Simulation summary

Crystal & System & Method & Remark & Computed E_gap (counting any defect levels) [eV] \\
\hline
Ce-doped polar orthorhombic ZrO2 (Pca2₁) with Ce on 6.25% of cation sites & (111) film at -1% biaxial strain, one quasi-random Zr30Ce2O64 cell & HSE06 on r2SCAN+rVV10 geometries & not checked against measurements & 4.02 \\